DFT results

formula, method, remark, reaction energy for separately adsorbed reactants and products [eV]
surface step RuF5* + H* ⟶ RuF4* + HF* on RuAl(100) terminated by Al, rev-vdW-DF2, this method puts whole depositions too far uphill, 0.08